[r2SCAN ΔSCF] diamond cubic Si, Bi_Si-N_i associate, charge +2, atom: Bi with 4 Si at 2.64 to 2.77 Å, part of the defect (remark: such values missed their lab check, which had only other elements; one k-point can split like atoms by about 0.3 eV; the frozen core may make Bi's shifts too large): initial-state contribution to the Bi 4f core-level shift relative to substitutional Bi on the Si site in charge state +1 = 0.33 eV
[r²SCAN] In2O3 with an amorphous structure, In atom (neighbours O at 2.02, 2.08, 2.12, 2.20 and 2.24 Å; nearest metal In at 3.22 Å; 2.21 Å from the defect) at an O vacancy (charge +2; the missing O was bonded to 3 In; nearest metals In at 2.2 Å, In at 2.4 Å, In at 2.6 Å, In at 3.2 Å and In at 3.6 Å) (remark: not checked against measurements; a learned potential made the glass; without the cell's charged background, about 0.2 eV higher per unit of positive charge; with the core hole its sign may differ): In 1s XPS binding energy shift (initial-state approximation) referenced to the mean of all In sites in the defect-free film = 0.21 eV, In 1s binding energy shift in the initial-state approximation, relative to the same atom without the defect = 0.63 eV
[HSE] zincblende BP [#216], Ru_B (remark: less sure for a partly filled d or f shell): (0/+1) thermodynamic transition level above the valence band edge = 1.16 eV, (0/+1) thermodynamic transition level below the conduction band edge = 0.80 eV, (−1/0) thermodynamic transition level above the valence band edge = 1.64 eV, (−1/0) thermodynamic transition level below the conduction band edge = 0.32 eV
[r2SCAN+rVV10] a free-standing (0001) film of 10 cation layers cut from α (corundum, R-3c) Ga2O3, indexed on a 5.0 × 5.0 × 13.4 Å cell, bare (remark: not checked against measurements): surface energy (mean of both faces) = 1.5 J m⁻², energy relative to the bulk β (C2/m) phase = 200.9 meV per cation, energy of the crystal that it was cut from relative to the bulk β (C2/m) phase = -1.3 meV per cation, magnitude of the vacuum potential step across the slab = 0.00 eV
[HSE06 on r2SCAN geometries] amorphous In-Ga-Zn oxide (In:Ga:Zn = 3:1:2), H atom (neighbours Ga at 1.71 Å (which has 5 O), In at 2.18 Å (3 O); nearest O at 2.56 and 2.67 Å) at an O vacancy holding two H (charge 0; as two H on metals; the missing O was bonded to 2 In and 1 Ga; nearest metals In at 1.8 Å, Ga at 2.1 Å, In at 2.4 Å, Ga at 3.1 Å and Zn at 3.4 Å) (remark: such values missed their lab check, which had only other elements; a learned potential made the glass; includes a lasting rearrangement of the glass): ²H quadrupolar coupling constant (C_Q) = 0.057 MHz, electric-field-gradient (EFG) asymmetry η = 0.21
[r²SCAN] amorphous InGaZnO_x (In/Ga/Zn molar ratio 1/1/4), Zn atom (bonded to 4 O; 3.02 Å from the defect) at interstitial H (charge -1; as H on metal; nearest metals Ga at 1.5 Å, Ga at 2.3 Å, Zn at 2.5 Å, Zn at 3.0 Å and Ga at 3.1 Å) (remark: not checked against measurements; a learned potential made the glass; usually not the lowest form at this charge; without the cell's charged background, about 0.2 eV higher per unit of positive charge; with the core hole its sign may differ): Zn 1s XPS binding energy shift (initial-state approximation) referenced to the mean of all Zn sites in the defect-free film = -0.25 eV, Zn 1s binding energy shift in the initial-state approximation, relative to the same atom without the defect = -0.42 eV
[HSE] Ti adatom on a freestanding SnO monolayer (remark: the same atoms are lower as another defect; such sites, shapes and spins missed their lab check): Bader partial charge on the Ti atom, cell charge -2 = 0.24 e
[r2SCAN+rVV10 with HSE06 band edges] InSb-I, P_i (remark: a lower state may be missing; this method missed its lab check): upper limit of the stable charge-state range = 1 e, minimum stable charge q_min = 0.00 e
[PBEsol + Boltzmann transport with a constant mean free path] Ti2ReB2 [P4/mbm], r2SCAN structure (remark: not checked against measurements): relative resistivity change in a transverse magnetic field (orbital effect, averaged over three axes, B times mean free path of 100 T nm) = 1.4 %, relative resistivity change in a transverse magnetic field (orbital effect, averaged over three axes, B times mean free path of 1000 T nm) = 39 %, longitudinal orbital magnetoresistance Δρ/ρ at Bℓ = 100 T nm, averaged over three axes = 0.65 %, longitudinal orbital magnetoresistance Δρ/ρ at Bℓ = 1000 T nm, averaged over three axes = 7.2 %
[r2SCAN-D4//ωB97X-D3(BJ)] gas-phase reaction e + MgFCl → MgF + Cl⁺ + 2e (remark: not checked against measurements): thermochemical threshold at 0 K = 17.70 eV
[rev-vdW-DF2] SiI2OCH(CH3)2* → SiIOCH(CH3)2* + I* on the Si-terminated C54-TiSi2(111) surface: r(Si···I) of the scissile bond in the transition structure = 3.23 angstrom, magnitude of the imaginary frequency at the transition state in the rigid-slab approximation = 25 cm-1, net QTAIM charge on the adsorbate in the transition state = -0.50 e, zero-point energy contribution to the forward activation barrier = 0.00 eV
[transition-state theory with Eckart tunneling on r2SCAN-D4//ωB97X-D3(BJ)] gas-phase reaction SiCl(CH3)3 + Si(OH)3(Si(OH)3) → Si(CH3)3(Si(OH)3) + SiCl(OH)3, second reactant: a molecular model of an oxygen vacancy, which is an Si-Si bond; surface modeled: silica (remark: not checked against measurements; another of the model's groups binds in the highest saddle, which may lie too low): log₁₀[k∞(100 °C)/(cm³ molec⁻¹ s⁻¹)] = -44.1, log₁₀[k∞(200 °C)/(cm³ molec⁻¹ s⁻¹)] = -38.4, log₁₀[k∞(300 °C)/(cm³ molec⁻¹ s⁻¹)] = -34.6, log₁₀[k∞(400 °C)/(cm³ molec⁻¹ s⁻¹)] = -32.0
[TASK] near-interface oxygen vacancy in a-Al2O3/a-InGaZnO4, 5.1 Å from interface 1 in a-InGaZnO4, coordinated by 2 Ga and 2 Zn (remark: one site in one model; one charge is only metastable; the glass itself may hold the carrier; includes a wider rearrangement of the stack; not converged with the cell's size; a lower structure may be missing; the same calculation in HSE06 missed its lab check): thermodynamic charge-state transition energy (+2/0) measured from the valence band top of amorphous InGaZnO4 = 2.62 eV
[r²SCAN] Zn atom at the [1-210]-axis symmetric tilt grain boundary on the (10-13) plane of hcp Ru, substitutional at a Ru site 3.6 Å from the GB plane, one solute per 0.67 nm² (remark: this method missed its lab check): E_seg relative to a substitutional site in bulk Ru (negative if bound) = -0.09 eV
[HSE06 on r2SCAN geometries] InGaZnO4 with an amorphous structure, In atom (bonded to 6 O; 3.21 Å from the defect) at interstitial H (charge -1; as a hydroxyl; nearest metals Ga at 2.2 Å, Zn at 2.4 Å, Ga at 2.4 Å, In at 2.9 Å and Ga at 3.0 Å) (remark: such values missed their lab check, which had only other elements; a learned potential made the glass; metals trap two of the electrons, and in HSE06 such forms are almost never as stable as charge +1; includes a lasting rearrangement of the glass): quadrupole coupling constant C_Q of ¹¹⁵In = 180 MHz
[r2SCAN with semicore states] amorphous InGaZnO_x (In/Ga/Zn molar ratio 2/1/1), O atom (bonded to 1 In, 1 Ga and 1 Zn at 1.85 to 2.19 Å), melt-quench model no. 3, without defects (remark: such values missed their lab check; a learned potential made the glass): C_Q(¹⁷O) = 3.47 MHz